Calculated properties

gaseous Ru(CO)2(PF3), name: dicarbonyl(trifluorophosphine)ruthenium by ωB97X-D3(BJ) => Hirshfeld charge q(Ru) 0.16 e, Hirshfeld partial charge on each coordinated CO -0.09 e, Hirshfeld partial charge on PF₃ 0.02 e
gaseous Ru(NH3), name: ammineruthenium by ωB97X-D3(BJ) (remark: a ground state's spin is unsure) => Hirshfeld charge q(Ru) -0.16 e, net charge on the ammine ligand from Hirshfeld population analysis 0.16 e, Hirshfeld ρ_s(Ru) 3.88, Hirshfeld spin population on coordinated ammonia 0.11